DFT results

Compound, Symmetry, Method, Result
SnBiF₅, "C2/c, monoclinic", SevenNet-0 (machine-learned potential), average volume per atom 21.4 Å3/atom
Na₂AgSb, "Cmcm, orthorhombic", evGW0@r²SCAN, calculated lowest direct band-gap energy E_dir 1.133 eV
Cs₂AuF, "Cmcm, orthorhombic", DD-r²SCANH, calculated band-gap energy 1.12 eV
HfTiGe₂O₈, "I4̄, tetragonal", r2SCAN meta-GGA, average volume per atom 9.9 Å3/atom